compound	case	functional	remark	relative phase energy E − E(rutile) [meV per formula unit]
α-PbO2-type TiO2 with 1 Zn for Ti and 1 O vacancy in 12 formula units	lowest arrangement found, stress-free	r2SCAN+rVV10	this method missed its lab check; these methods wrongly put other TiO2 phases below rutile; the α-PbO2-type cell's phonons weren't tested	-4.3